Calculated properties

[r²SCAN+rVV10] HCl-exposed β-Si3N4(10-10) with 4.5 NH2/nm² and 4.5 NH/nm², after 6.0 HCl/nm² had adsorbed, 1.32 nm² cell (remark: from a provisional projection): mean H-N ICOHP for added hydrogen bonded to 1 N = -8.42 eV, ⟨ICOBI⟩(H–N), added H, CN_N = 1 = 0.79